Computed values

formula & symmetry & case & functional & density of states within about 0.4 eV of the Fermi level [states/eV per atom] \\
\hline
beta-WB & Cmcm, No. 63 & aluminum replacing boron, 1-in-14 replacement & HSE06 & 0.297 \\
tetragonal Ba8Mg & I4/mmm, No. 139 & - & r2SCAN & 1.375 \\
tetragonal Hf2MoGa5 & I4/mmm, No. 139 & neutral gallium vacancy defect (next to 8 Ga and 4 Hf), 32 atoms per supercell & r2SCAN+SOC & 0.444 \\
rhombohedral Hf4MoC3N2 & R-3m, No. 166 & - & PBEsol & 0.259 \\